First-principles data

crystal; symmetry; method; result
Sr2Rh2GeSi; P4mm; r²SCAN+rVV10; "exfoliation energy 54.4 meV/Å^2; E_exf per atom 152 meV atom⁻¹; monolayer density of states at the Fermi level 0.85 per eV per atom; vacuum potential jump across the isolated layer 0.06 eV; vertical distance between the top and bottom atoms of a layer 5.24 Å"
TlBrF2; C2/m, No. 12; r²SCAN+rVV10; "exfoliation energy 10.8 meV/Å^2; E_exf per atom 44 meV atom⁻¹; ionisation energy of the monolayer 8.52 eV"
Ba2CuGe; R3m; r²SCAN+rVV10; "exfoliation energy 38.0 meV/Å^2; E_exf per atom 163 meV atom⁻¹; monolayer density of states at the Fermi level 0.60 per eV per atom; single-layer work function Φ 2.99 eV; net magnetic moment of the monolayer 0.87 μB per formula unit"
Sr(SH)Cl; C2/m; r²SCAN+rVV10; "exfoliation energy 9.6 meV/Å^2; E_exf per atom 43 meV atom⁻¹; exfoliation energy without layer relaxation 11.6 meV/Å^2; exfoliation energy for a more favorable stacking order 10.3 meV/Å^2; ionisation energy of the monolayer 6.24 eV"
HfSnSe4; P2/m, No. 10; r²SCAN+rVV10; "exfoliation energy 17.5 meV/Å^2; E_exf per atom 73 meV atom⁻¹; monolayer density of states at the Fermi level 0.10 per eV per atom; monolayer band overlap 0.05 eV; single-layer work function Φ 6.14 eV"
LuOAt; P4/nmm; r²SCAN+rVV10; "exfoliation energy 17.9 meV/Å^2; E_exf per atom 45 meV atom⁻¹; ionisation energy of the monolayer 5.60 eV"
Ba8Rh3Pd; R-3m; r²SCAN+rVV10; "exfoliation energy 27.6 meV/Å^2; E_exf per atom 163 meV atom⁻¹; monolayer density of states at the Fermi level 0.57 per eV per atom; single-layer work function Φ 2.27 eV; vertical distance between the top and bottom atoms of a layer 3.24 Å"
BiTaF8; P21/m, No. 11; r²SCAN+rVV10; "exfoliation energy 22.0 meV/Å^2; E_exf per atom 53 meV atom⁻¹; ionisation energy of the monolayer 9.34 eV"
Ba2AuAl; R3m, No. 160; r²SCAN+rVV10; "exfoliation energy 29.3 meV/Å^2; E_exf per atom 134 meV atom⁻¹; monolayer density of states at the Fermi level 0.20 per eV per atom; monolayer band overlap 0.20 eV; single-layer work function Φ 2.40 eV"
HfTaSe4; C2/m; r²SCAN+rVV10; "exfoliation energy 21.4 meV/Å^2; E_exf per atom 81 meV atom⁻¹; exfoliation energy for a more favorable stacking order 21.6 meV/Å^2; monolayer density of states at the Fermi level 0.33 per eV per atom; single-layer work function Φ 4.95 eV"
Sb2OSeS; C2/m, No. 12; r²SCAN+rVV10; "exfoliation energy 24.7 meV/Å^2; E_exf per atom 103 meV atom⁻¹; ionisation energy of the monolayer 5.38 eV"
NiPtS4; P2/m, No. 10; r²SCAN+rVV10; "exfoliation energy 20.0 meV/Å^2; E_exf per atom 68 meV atom⁻¹; exfoliation energy for a more favorable stacking order 21.5 meV/Å^2"
CuSbS3; R-3, No. 148; r²SCAN+rVV10; "exfoliation energy 20.8 meV/Å^2; E_exf per atom 71 meV atom⁻¹; ionisation energy of the monolayer 5.93 eV; E_vac − E_CBM (monolayer) 5.31 eV"
YInBr6; C2, No. 5; r²SCAN+rVV10; "exfoliation energy 10.9 meV/Å^2; E_exf per atom 56 meV atom⁻¹; ionisation energy of the monolayer 7.77 eV; E_vac − E_CBM (monolayer) 4.33 eV; vertical distance between the top and bottom atoms of a layer 3.15 Å"
nickel selenide; P-3m1, No. 164; r²SCAN+rVV10; "exfoliation energy 22.5 meV/Å^2; E_exf per atom 68 meV atom⁻¹; exfoliation energy for a more favorable stacking order 29.0 meV/Å^2; monolayer density of states at the Fermi level 0.70 per eV per atom; single-layer work function Φ 4.89 eV"
InSiSe3; P-31m, No. 162; r²SCAN+rVV10; "exfoliation energy 16.3 meV/Å^2; E_exf per atom 60 meV atom⁻¹; exfoliation energy for a more favorable stacking order 16.5 meV/Å^2; ionisation energy of the monolayer 6.22 eV"